Computed values

MS-PBEl run on LaPtPdIn (P63mc) (remark: doubtful: it includes the strain energy of another functional's geometry) finished: energy of formation = -0.88 eV per atom
optB88-vdW run on TaMn4PtC2 (Immm) (remark: doubtful: it includes the strain energy of another functional's geometry) finished: energy of formation = -0.21 eV per atom
PBEsol+DMFT run on Ru3CuPtNi7 (Pmmm) finished: largest lasting moment of a d shell in the paramagnet = 0.479 μB, largest instantaneous moment of a d shell = 1.601 μB, mass enhancement of the quasiparticles = 1.592
r²SCAN run on Cd4HgSe5 (I-4) finished: mean electron mass = 0.07 electron masses
evGW@r2SCAN run on C6H4F8N2O6 (P-1), +1.6% (100) biaxial strain finished: calculated smallest direct gap = 10.57 eV
vdW-DF-cx run on TaW4 (I4/m) finished: volume = 16.0 Å³ per atom
r2SCAN+SOC run on Cs2InCl5 (P4/mmm) finished: mean electron mass = 0.66 electron masses
PBEsol run on Bi2AlS4I (C2/m), +2% biaxial strain in the (001) plane finished: calculated band gap = 1.62 eV
HSE06 run on Ba2ScBiN6 (P4/mmm), +2.4% uniaxial strain along [110] finished: density of states within about 0.2 eV of the Fermi level = 0.785 states/eV per atom, energy relative to the unstrained cell = -2.351 meV/atom, uniaxial stress, positive in tension = -1.604 GPa
LDA run on TlCuF3 (Pm-3m) finished: density of states within about 0.2 eV of the Fermi level = 0.355 states/eV per atom, largest spin moment on one atom = 0.000 μB
LDA run on Al4N2AsSb (Pmm2), +2% (100) biaxial strain, out-of-plane dimension fixed finished: density of states within about 0.2 eV of the Fermi level = 0.229 states/eV per atom
SevenNet-l3i5 (machine-learned potential) run on Mg2CrN3 (C2/c) finished: volume = 11.2 Å³ per atom
SevenNet-l3i5 (machine-learned potential) run on TaVIr2 (P4/mmm), P4/mmm ordered phase, 100% dissimilar pairs finished: volume = 15.1 Å³ per atom
PBEsol run on La2GaAl4Si (Amm2) finished: energy of formation = -0.51 eV per atom
MACE-MPA-0 (machine-learned potential) run on Ti7Si4 (R-3m) finished: lowest optical phonon at the zone centre (negative if imaginary) = -74.53 cm⁻¹
MACE-MPA-0 (machine-learned potential) run on Nb5Co2 (I4/mmm) finished: elastic constant C44 = 38.00 GPa, Poisson's ratio (Hill average) = 0.386, longitudinal speed of sound in a polycrystal = 5.606 km/s, transverse speed of sound in a polycrystal = 2.413 km/s, elastic Debye temperature = 321.9 K
PBEsol+D3(BJ) run on RbMgBiCl6 (P312), P = 4.5 GPa finished: volume = 25.5 Å³ per atom
PET-OMat-S (machine-learned potential) run on WMoP2As2 (Cm) (remark: without LO-TO splitting) finished: top optical phonon = 420 cm⁻¹
LDA+U run on PdNiF6 (R-3), magnetic configuration: parallel finished: largest spin moment on one atom = 1.740 μB
SevenNet-l3i5 (machine-learned potential) run on W3Au (Pm-3n), uniaxial [111] strain of +0.8% finished: volume = 16.6 Å³ per atom
PBEsol run on Mo3Ir4Co (Cmm2) finished: lowest optical phonon at the zone centre (negative if imaginary) = 91.03 cm⁻¹
HSE06 run on Ru8Si (I4/mmm) finished: volume = 13.2 Å³ per atom
r²SCAN run on U2Fe3Al (P63/mmc) (remark: doubtful) finished: elastic constant C13 = 52.14 GPa, elastic constant C33 = 228.4 GPa, elastic constant C44 = 43.51 GPa, largest spin moment on one atom = 2.236 μB, Poisson's ratio (Hill average) = 0.371, longitudinal speed of sound in a polycrystal = 3.510 km/s
SOGGA run on ScCo2Sn (Pm-3m) (remark: doubtful: it includes the strain energy of another functional's geometry) finished: energy relative to the Fm-3m order = 153.4 meV/atom